crystal & space group & theory & electron DOS effective mass [m_0] & effective conduction band density of states (300 K) [cm^-3] & energy difference from the first conduction band to the next with the same spin [eV] & hole eff. mass [m_0] & valence band DOS mass [m_0] & effective density of states at the valence band edge at room temperature [cm^-3] \\
\hline
CuFeSe2 & P-42m & r2SCAN meta-GGA & 2.9 & 1.3e+20 & 0.00 & 0.69 & 0.63 & 1.3e+19 \\